Calculated properties

r2SCAN run on amorphous InGaZnO4 of low density (4.75 g/cm³), O atom (bonded to 1 In, 1 Ga and 1 Zn; 3.31 Å from the defect) at an O vacancy (charge +2; the missing O was bonded to 2 In, 1 Ga and 1 Zn; nearest metals Ga at 2.1 Å, In at 2.2 Å, In at 2.7 Å, Zn at 2.9 Å and Ga at 3.1 Å) (remark: such values missed their lab check; a learned potential made the glass; includes a lasting rearrangement of the glass) finished: ¹⁷O C_Q = 6.89 MHz, electric-field-gradient (EFG) asymmetry η = 0.21